Simulation summary

r2SCAN predicts that Ba2ReO6H (Cm, No. 8) has an electron effective mass along the b axis of 1.6 m0, an electron m* at 12° relative to the c axis of 1.9 m0 and a me* at 12° from the (100) plane normal of 2.1 m0.
r2SCAN+rVV10 predicts that InPbAgCl6 (P-31c, No. 163) has an Ag 4d PDOS per atom integrated over occupied states of 9.9, a silver 4d band centre (filled states only, valence band top at zero) of -1.57 eV, a Pb 6s PDOS per atom integrated over occupied states of 2.0, a lead 6s band centre (filled states only, valence band top at zero) of -6.74 eV, a Pb 6p PDOS per atom integrated over occupied states of 1.2 and an In 5s PDOS per atom integrated over occupied states of 0.8.